Calculations on interstitial O near the a-HfO₂/a-In₂O₃ interface (interface 1, 0.0 Å into a-HfO₂, bonds to 1 Hf + 2 O (q = +2) and to 2 Hf + 1 In (q = -2)) with DFT-HSE06 (remark: one site in one model; shallow levels aren't counted) yield a most stable defect charge state with the Fermi energy at the amorphous In₂O₃ valence-band edge of 2 e and a defect charge state with the Fermi level at the conduction band edge of amorphous In₂O₃ of -2 e.